We ran rev-vdW-DF2 on an ordered monolayer of the phosphonic acid C10H6F17O3P (R-PO(OH)2 → RPO3H* + ½ H2, R = 1H,1H,2H,2H-perfluorodecyl) on (110) face of bare molybdenum (Γ = 2.38 molecules nm⁻², 1/cell) (remark: this kind of calculation missed its lab check; such changes were mostly too negative) and found that its WF shift vs. uncoated substrate is -0.78 eV.

We ran r²SCAN+rVV10 on rev-vdW-DF2 geometries on an ordered monolayer of the carboxylic acid C13H26O2 (R-COOH → RCOO* + ½ H2, R = dodecyl) on (111) face of bare copper (Γ = 4.55 molecules nm⁻², 1/cell) (remark: this kind of calculation missed its lab check; such changes were mostly too negative) and found that its WF shift vs. uncoated substrate is -1.12 eV.

We ran r²SCAN+rVV10 on rev-vdW-DF2 geometries on an ordered monolayer of the sulfonic acid C12H26O3S (R-SO3H → RSO3* + H*, R = dodecyl, H* on a surface anion) on bare α-Al2O3(0001) (5.11 molecules per nm², 1 per cell) (remark: this kind of calculation missed its lab check; such changes were mostly too negative) and found that its surface-dipole contribution to the work function change on coating (vacuum-level step, no band bending) is -2.00 eV.

We ran r²SCAN+rVV10 on rev-vdW-DF2 geometries on an ordered monolayer of the silanetriol C4H12O3Si (O-H* + R-Si(OH)3 → O-Si(OH)2R* + H2O, R = butyl) on hydroxylated (0001) surface of α-quartz SiO₂ (geminal silanols, 9.7 OH/nm²) (Γ = 3.25 molecules nm⁻², 2/cell) (remark: this kind of calculation missed its lab check; such changes were mostly too negative; the silanes aren't cross-linked; includes a rearrangement of the surface) and found that its surface-dipole contribution to the work function change on coating (vacuum-level step, no band bending) is -0.30 eV.

When an ordered monolayer of the phosphonic acid C11H25O4P (R-PO(OH)2 → RPO3H* + ½ H2, R = 11-hydroxyundecyl) on (110) face of bare tungsten (Γ = 3.54 molecules nm⁻², 1/cell) is calculated with r²SCAN+rVV10 on rev-vdW-DF2 geometries (remark: this kind of calculation missed its lab check; such changes were mostly too negative), the WF shift vs. uncoated substrate is -2.08 eV.

When an ordered monolayer of the sulfonic acid C18H38O3S (R-SO3H → RSO3* + H*, R = octadecyl, H* on a surface anion) on adsorbate-free monoclinic HfO₂(1̄11) surface (Γ = 4.58 molecules nm⁻², 2/cell) is calculated with optB88-vdW on rev-vdW-DF2 geometries (remark: this kind of calculation missed its lab check; such changes were mostly too negative), the surface-dipole contribution to the work function change on coating (vacuum-level step, no band bending) is -0.69 eV.